DFT results

The (11-20) surface of Ge3SeTe2 [P3m1] (10.2 Å film) was studied in r²SCAN, where its surface energy equals 0.33 J/m2. The (10-10) surface of V2Mo3Cr4 [P-3m1] (7.3 Å film) was studied in r²SCAN, where its work function equals 4.11 eV. Within r²SCAN, AuInSn2(11-20) surface [No. 160] (thickness t = 6.5 Å) is found to have a mean distance to the nearest neighbour of 2.818 Å, a distance between the film's outermost nuclei of 5.234 Å and a shortest distance between two atoms of 2.766 Å. An O(i) (q = 0) center in Ti5O [No. 15] (36-atom supercell, Ti-rich conditions) was studied in MACE-MPA-0 (machine-learned potential), where its defect formation energy equals 0.25 eV.